Computed values

Formula	Case	Theory	Remark	Interface distance d from the film's terminal cations to the electrode's first atomic layer [angstrom]	Electrode rumpling (first atomic layer) [angstrom]	net Bader charge on the half of the electrode adjacent to the interface [e/nm²]	avg. Bader charge, outermost film O [e]	Furthest extent of the film's oxygen beyond its last cation layer towards the electrode [angstrom]
polar Pca2_1 Hf<sub>0.5</sub>Zr<sub>0.5</sub>O<sub>2</sub>(001) slab between the (110) faces of two tungsten electrodes shorted together	8 cation planes thick, ordered alloy, bcc W strained to fit the film, abrupt single-domain model, polarization counted from cubic fluorite, with Nb in place of the metal of the electrode's first plane at its top interface, polarized toward the top interface, at the interface that the polarization points away from	r²SCAN+rVV10	not checked against measurements	2.78	0.25	3.13	-1.26	1.47